Within hybrid DFT (HSE06), intermetallic Rb<sub>2</sub>LiBi (Cmcm) (ε<sub>biax</sub> = -1% in the (001) plane) is found to have a longest Bi bond length in the first coordination shell of 2.744 angstrom and a lattice strain perpendicular to the (001) planes of 0.780 %.